First-principles data

With r2SCAN, we obtain for Ta2V3B6 (space group Cmmm) a CIELAB lightness L* of 77, a CIE 1976 a* coordinate of 1, a color parameter b* of 3 and a C*_ab of 3.